Calculated properties

We ran DFT-r2SCAN on hafnium vanadium iron carbide (HfVFeC) [I4mm] and found that its volumetric mass density is 9.53 g/cm3, its energy relative to competing phases is 122 meV/atom, its cohesive energy Ec is 6.30 eV/atom and its total density of states (TDOS) at EF is 0.39 per eV per atom.

When yttrium chromium zirconium oxide (YCr2ZrO6) [P2_1] is calculated with DFT-r2SCAN, the volumetric mass density is 5.98 g/cm3, the energy relative to competing phases is 130 meV/atom and the cohesive energy Ec is 6.39 eV/atom.

We ran r²SCAN+rVV10 on Ti2Ni3As4 [Pm] and found that its volumetric mass density is 7.12 g/cm3, its energy relative to competing phases is 45 meV/atom, its cohesive energy Ec is 4.73 eV/atom and its total density of states (TDOS) at EF is 0.47 per eV per atom.

When ordered TlSbTe0.5SeS0.5 [P-1] is calculated with vdW-DF-cx, the volumetric mass density is 6.83 g/cm3.

We ran r²SCAN+rVV10 on Pt2GaSe5F [Cm] and found that its volumetric mass density is 7.83 g/cm3, its energy relative to competing phases is 25 meV/atom, its cohesive energy Ec is 4.13 eV/atom and its total density of states (TDOS) at EF is 0.03 per eV per atom.

We ran DFT-r2SCAN on intermetallic Fe2Pd3CuAl6 [Immm] and found that its volumetric mass density is 6.78 g/cm3, its energy relative to competing phases is 31 meV/atom, its cohesive energy Ec is 4.48 eV/atom and its total density of states (TDOS) at EF is 0.33 per eV per atom.

We ran DFT-r2SCAN on cobalt germanide (Co5Ge2) [C2/m] and found that its volumetric mass density is 9.05 g/cm3, its cohesive energy Ec is 4.43 eV/atom and its total density of states (TDOS) at EF is 0.748 per eV per atom.

We ran DFT-r2SCAN on AuBO2 [I-4m2] and found that its volumetric mass density is 9.94 g/cm3, its energy relative to competing phases is 282 meV/atom and its cohesive energy Ec is 5.16 eV/atom.

When iron chromium telluride (FeCrTe5) [P2_1/c] is calculated with r²SCAN+rVV10, the volumetric mass density is 6.72 g/cm3, the energy relative to competing phases is 32 meV/atom, the cohesive energy Ec is 3.20 eV/atom and the total density of states (TDOS) at EF is 0.09 per eV per atom.

When AgGeSiTe4 [C2] (spin-paired calculation) is calculated with r²SCAN+rVV10, the volumetric mass density is 5.67 g/cm3, the cohesive energy Ec is 3.19 eV/atom and the total density of states (TDOS) at EF is 0.174 per eV per atom.

We ran DFT-r2SCAN on FeNb15O11 [P4/mmm] and found that its volumetric mass density is 7.42 g/cm3, its cohesive energy Ec is 6.64 eV/atom and its total density of states (TDOS) at EF is 0.442 per eV per atom.

We ran DFT-r2SCAN on Ca4P2O [I4/mmm] and found that its volumetric mass density is 2.61 g/cm3, its energy relative to competing phases is -34 meV/atom and its cohesive energy Ec is 4.47 eV/atom.

We ran DFT-r2SCAN on Sr2OTe [P4/nmm] and found that its volumetric mass density is 4.86 g/cm3 and its cohesive energy Ec is 4.68 eV/atom.

When titanium tantalum oxide (TiTa2O7) [C2/c] is calculated with r²SCAN+rVV10, the volumetric mass density is 7.66 g/cm3, the energy relative to competing phases is 17 meV/atom and the cohesive energy Ec is 7.34 eV/atom.

In the lab, WO3 (P21/c) shows a density of 7.27 g/cm³ and a cohesive energy of 2439.8 kJ/mol, or 6.3217 eV per atom (standard enthalpy of atomisation at 298 K). When tungsten oxide (WO3) [P6_3] is calculated with r²SCAN+rVV10, the volumetric mass density is 6.61 g/cm3, the energy relative to competing phases is 21 meV/atom and the cohesive energy Ec is 6.52 eV/atom.

We ran r²SCAN+U+rVV10 on tantalum vanadium oxide (Ta2VO7) [P2_1/c] and found that its volumetric mass density is 7.78 g/cm3 and its energy relative to competing phases is 20 meV/atom.